DFT results

According to r2SCAN+rVV10, F solute at the Cu(111)∥BLG coincidence-lattice interface (one solute atom per 0.66 nm², matched at 12:13 surface cells, rotated by 16.1°, graphene strained by -1.5% and -1.5%) (remark: the same calculation in r2SCAN missed its lab check; an idealized interface, with no sites tried inside the graphene) has an effect of solute on work of separation, per solute atom, Rice-Wang (positive = cohesion-enhancing, negative = embrittling), Cu-side fracture surface carrying the solute of -0.41 eV and a change in the Griffith work of interfacial separation due to the solute (solute on the Cu fracture surface) of -0.10 J/m2.